crystal; experiment; theory; lowest optical phonon at the zone centre (negative if imaginary) [cm⁻¹]; mean electronic relative permittivity; long-wavelength refractive index (mean over directions); birefringence (extraordinary less ordinary index)
β-BiAsO₄; refractive index 2.2 (tetrarooseveltite, scheelite type, at 589 nm, mean index); r2SCAN+D3(BJ)-ATM; 79.58; 4.965; 2.228; -0.035